Computed values

Q: What does DFT (PBE) give for CsCl-type CsI (biaxially strained by -2.4% in the (110) plane)?
A: The lowest ω_opt(Γ) (< 0 if imaginary) is 43.78 cm⁻¹, the mean electronic dielectric constant ε∞ is 3.260 and the mean long-wavelength refractive index is 1.806.
Experiment gives unstrained CsI (CsCl type, Pm-3m) an electronic permittivity of 3.09. Experiment gives unstrained CsI (Pm-3m) a refractive index of 1.8 (298 K, Tl-activated).